Calculations on Zr6Al2P in P-62m with HSE06 yield an electronic density of states near the Fermi level (within about 0.2 eV) of 0.513 states/eV per atom.
Calculations on HfCrAg in #129 with HSE03 yield an electronic density of states near the Fermi level (within about 0.2 eV) of 0.435 states/eV per atom.
Calculations on YNb₂Al₄ in #139 with HSE12s yield an electronic density of states near the Fermi level (within about 0.2 eV) of 0.393 states/eV per atom.
With HSE06, we obtain for BaZnGe in P63/mmc (+2.4% biaxial strain in the (0001) plane, other dimensions held) an electronic density of states near the Fermi level (within about 0.2 eV) of 0.083 states/eV per atom, a strain energy of 11.12 meV per atom and an average in-plane stress (tensile positive) of 2.532 GPa.